Computed values

Crystal  Symmetry  Case  Method  Remark  Result
monoclinic ZrO2  P21/c  C on O's site, on the O site with 3 Zr neighbours at a mean 2.09 Å, net spin 1 μB at charge +5 and 0 μB at charge +4, in a metastable form at charge +4  DD-r²SCAN  it has rearranged away from the named sites; one charge is never the lowest (negative U)  trap level E_t − E_v (4+/5+) 3.05 eV; trap depth E_c − E_t (4+/5+) 2.96 eV
amorphous form of Ga2O3  -  O atom (of a hydroxyl; neighbours Ga at 1.87 Å (which has 4 O), Ga at 1.98 Å (5 O); H at 0.983 Å; 0.98 Å from the defect) at interstitial H (charge +1; as a hydroxyl; nearest metals Ga at 2.4 Å, Ga at 2.5 Å, Ga at 2.8 Å, Ga at 3.0 Å and Ga at 3.1 Å), 1 eV broadening, energy scale calibrated to ZnO's measured peak  r²SCAN with a full core hole  not checked against measurements; a learned potential made the glass; includes a lasting rearrangement of the glass  O K-edge σ_abs at peak 1 of 3 1.32 Mb; O K-edge XAS peak cross-section (peak 2 of 3) 1.30 Mb; peak absorption cross section σ_peak at the oxygen K edge (3rd peak out of 3) 0.49 Mb
shorted parallel-plate capacitor made of (0001)-oriented WZ Al0.67Sc0.33N and (111)-oriented, titanium-terminated TiN electrodes  -  8 cation planes thick, ordered alloy with zigzag chains of the rarer cation, rock-salt TiN strained to fit the film, single domain, with Al in place of the metal of the electrode's first plane at its top interface, polarized toward the top interface  PBEsol on r²SCAN+rVV10 geometries  the same calculation in HSE06 missed its lab check; the electrode is strained by up to 5.6%  n-type Schottky barrier with polarisation pointing away from the interface 0.49 eV; n-type SBH (polarization into the interface) 1.32 eV; p-type SBH (polarization away from the interface) 2.40 eV; hole Schottky barrier height with polarization pointing toward the interface 1.57 eV
β-Si3N4(0001) slab capped with 6.0 NH2/nm² and 6.0 NH/nm²  -  etch step (*N)2(*NH)Hf(NH2) + HCl(g) → (*N)2(*NH)HfCl + NH3(g) (HCl replacing NH2; Hf in place of the reacting Si atom; the site also has a dative bond to *NH), 1.50 nm² cell  r²SCAN+rVV10  the saddle covers only a later part of the step; the saddle may be that of another motion  Hf-Cl distance at the transition state (a bond that the reaction forms) 2.49 Å; N-H distance at the transition state (a bond that the reaction forms) 1.02 Å; chlorine–hydrogen separation in the transition state for the bond that breaks 2.29 angstrom; hafnium–nitrogen separation in the transition state for the bond that breaks 3.60 angstrom
bare Mo(110)  -  band of the Mo-C stretch of CH3 bonded to In and Mo (one mode per cell) at the reacting site after the step InMe3 → InMe2* + Me*, 1.1 nm² cell  PBEsol  not checked against measurements; the product may have lower forms  absolute IR intensity A per cell (E-field perpendicular to the surface) 4.3 km/mol
amorphous In-Zn-O with In:Zn = 1:3  -  Zn atom (bonded to 3 O; to 4 O without the defect; 1.80 Å from the defect) at an O vacancy holding one H (charge -1; as H on metal; the missing O was bonded to 3 In and 1 Zn; nearest metals Zn at 1.8 Å, In at 1.9 Å, Zn at 2.0 Å, In at 2.8 Å and In at 3.7 Å)  LAK on r²SCAN geometries  such values missed their lab check; a learned potential made the glass; it may ionize in a larger cell; metals trap two of the electrons, and in HSE06 such forms are almost never as stable as charge +1; includes a lasting rearrangement of the glass  C_Q(⁶⁷Zn) 19.8 MHz
*CH3CH(CH3)OH → *CH3C(CH3)OH + *H on CH2CHCH2*-precovered Ru(0001), 2.9 CH2CHCH2* nm⁻²  -  1.02 nm² cell  optB88-vdW//rev-vdW-DF2  the same calculation in rev-vdW-DF2 missed its lab check on clean surfaces' barriers; any barrier to entering the layer is left out  TS energy vs. gas-phase reactant 0.27 eV
NiSi2  Fm-3m, no. 225  vacancy-assisted Ca migration, on Si's site, paired with a vacancy of Si  RPBE on r²SCAN geometries  not checked against measurements  binding energy of the solute–vacancy pair (positive values mean binding) 1.16 eV
BAs (F-43m) with Cd on 3.12% of the B sites (1.1×10²¹ cm⁻³)  -  periodic array of neutral dopants, at the undoped r2SCAN lattice, no spin-orbit coupling  r2SCAN  not checked against measurements  doping shift ΔE_v of the lowest-energy component of the split VB edge -0.825 eV; spectral weight of the lowest sublevel of the split valence band edge 26 %; dopant-induced energy shift of the second-lowest-lying state split from the valence-band edge 0.364 eV; spectral weight w of the second-lowest-lying state split from the VB edge 70 %
Ru2Al3  I4/mmm, no. 139  random substitution of ruthenium by fluorine, 6.0 per 100 lattice sites, or 15% of the Ru sites, atoms at rest, averaged over directions  LDA + Kubo-Greenwood on PBEsol geometries  many defects may have changed form on relaxing; not fully relaxed  residual resistivity ρ_0 172 micro-ohm cm; residual electrical resistivity normalized by defect concentration 29 μΩ cm per % of sites
amorphous In-Ga-Zn oxide (In:Ga:Zn = 1:4:1)  -  In atom (with a share of the trapped electrons; neighbours O at 2.12, 2.14 and 2.15 Å; nearest metal Ga at 2.72 Å; 3.57 Å from the defect) at interstitial H (charge -1; as a hydroxyl; nearest metals Ga at 2.5 Å, Ga at 2.5 Å, Ga at 2.7 Å, Ga at 2.9 Å and Zn at 2.9 Å)  LAK ΔSCF on r²SCAN geometries  not checked against measurements; a learned potential made the glass; metals trap two of the electrons, and in HSE06 such forms are almost never as stable as charge +1; includes a lasting rearrangement of the glass; without the cell's charged background, about 0.2 eV higher per unit of positive charge  indium 3d core-level binding energy minus its mean value in the film without defects -0.89 eV
C-type Y2O3  -  Co dopant on an Y site, on the Y site with 6 O neighbours at a mean 2.28 Å, net spin 3 μB at charge -1 and 2 μB at charge -2, in a metastable form at charge -1  r2SCAN  from an extrapolated curve; such values missed their lab check  E(q = -2, R_eq of q = -1) − E(q = -2, R_eq of q = -2) 1.52 eV